{"compound": "BiCl3", "system": "sheet", "method": "SCAN", "electron affinity χ [eV]": 4.55}
{"compound": "ZrHf5N6", "space_group": "P-62m", "method": "CHGNet 0.3.0 (machine-learned potential)", "mean atomic volume [Å3/atom]": 11.8}
{"compound": "Al3PAsSb", "space_group": "P3m1", "method": "PET-MAD-S 1.6 (machine-learned potential)", "remark": "without LO-TO splitting", "ω_max(Γ) [cm⁻¹]": 416}
{"compound": "K2LiFeF6", "space_group": "P-3m1", "method": "SevenNet-0 (machine-learned potential)", "mean atomic volume [Å3/atom]": 15.1}
{"compound": "3R-WS2", "space_group": "R3m", "method": "LDA", "calculated min. direct gap [eV]": 1.895, "measured": "smallest direct gap = 2.06 eV (3R, 77 K, A exciton transition energy, exciton binding not added)"}
{"compound": "ordered Sn0.25Si0.75O2", "space_group": "C2", "system": "-3.6% (001) biaxial strain, out-of-plane dimension fixed", "method": "PBEsol", "mean nearest-neighbour (NN) spacing [Å]": 1.653, "distance from tin to the closest atom in its first coordination shell [Å]": 1.943, "longest Sn–X distance (X = first-shell neighbor) [Å]": 1.955}
{"compound": "GaB2N2As", "space_group": "P3m1", "system": "P = 7.5 GPa", "method": "LDA", "mean atomic volume [Å3/atom]": 9.8}
{"compound": "ordered Ba0.5Sr0.5RuO3", "space_group": "Amm2", "system": "applied [001]–[010] shear of +1.5%", "method": "AM05", "calculated band gap Eg [eV]": 0.00}